First-principles data

B$_4$AsSb$_3$ (space group I$\bar{4}$2m, No. 121)
functional: PBEsol+D3
heat of formation: 0.27 eV/atom

Pt$_2$Sr$_3$BaI$_2$ (space group Pm, No. 6)
functional: HSE
heat of formation: -1.21 eV/atom

Rh$_2$BaAs (space group R$\bar{3}$m, No. 166)
functional: optB88-vdW
heat of formation: -0.57 eV/atom

In$_2$RhIr (space group Fm$\bar{3}$m, No. 225)
functional: r²SCAN
heat of formation: -0.33 eV/atom

lithium indium ruthenium hydride (LiInRuH₆) (space group P312)
functional: r²SCAN
heat of formation: -0.14 eV/atom

ScGd$_3$N (space group Pm$\bar{3}$m, No. 221)
functional: HSE
heat of formation: -0.54 eV/atom

HfGaS (space group P4/nmm)
functional: rev-vdW-DF2
heat of formation: -1.15 eV/atom

palladium silver iodide (PdAg₂I₆) (space group P3̄1m)
functional: GGA-PBEsol
heat of formation: -0.32 eV/atom

PtRhIrTi (space group Pmmm, No. 47)
functional: r²SCAN
heat of formation: -0.83 eV/atom

CuYSe$_2$ (space group P3m1, No. 156)
functional: PET-OMAD-S (machine-learned potential)
heat of formation: -1.23 eV/atom

Sn$_2$Si$_3$ (space group C2/m, No. 12)
functional: GGA-PBEsol
heat of formation: 0.10 eV/atom

Ta$_3$TiSi$_2$ (space group Fmm2, No. 42)
functional: HSE
heat of formation: -0.71 eV/atom

BiInO$_4$ (space group C2/c, No. 15)
functional: mBEEF
remark: doubtful: it includes the strain energy of another functional's geometry
heat of formation: -1.23 eV/atom

Sc2RhPd (space group P4/mmm)
functional: r²SCAN+rVV10
heat of formation: -1.00 eV/atom

BiZrLa (space group P4/nmm, No. 129)
functional: MACE-MPA-0 (machine-learned potential)
heat of formation: -0.59 eV/atom

ScYF$_6$ (space group Fm$\bar{3}$m, No. 225)
functional: DFT-LDA
heat of formation: -4.24 eV/atom

SnAg$_2$Au$_2$Sb (space group I4mm, No. 107)
functional: r²SCAN
heat of formation: -0.03 eV/atom

Zn$_2$SrAs$_2$ (space group I4/mmm, No. 139)
functional: BEEF-vdW
heat of formation: -0.59 eV/atom

SrCu2In2 (space group I4/mmm)
functional: r²SCAN+rVV10
heat of formation: -0.25 eV/atom

AuSrAs (space group P6$_3$/mmc, No. 194)
functional: r²SCAN
heat of formation: -1.06 eV/atom

CuPdCaGe$_2$ (space group I$\bar{4}$m2, No. 119)
functional: SevenNet-0 (machine-learned potential)
heat of formation: -0.55 eV/atom

Sn$_2$YN$_3$ (space group P$\bar{3}$m1, No. 164)
functional: GGA-PBEsol
heat of formation: -0.27 eV/atom

AlCuCo$_2$ (space group Fm$\bar{3}$m, No. 225)
functional: revTPSS
heat of formation: -0.12 eV/atom

ZrYB$_4$ (space group P6/mmm, No. 191), 1/1 SL
functional: HSE
heat of formation: -0.88 eV/atom